First-principles data

HfVBr$_6$ (No. 162), spins up-up-down
functional: r²SCANh
calculated band gap: 2.16 eV

RbAuS$_2$O$_8$ (No. 2)
functional: SOGGA11-X
calculated band gap: 5.83 eV

ordered RhPSe$_{0.75}$S$_{0.25}$ (No. 146)
functional: HSEsol
calculated band gap: 1.92 eV

In2AlP2As (P3m1), -0.8% biaxial strain in the (0001) plane
functional: DFT-HSE06
calculated band gap: 1.41 eV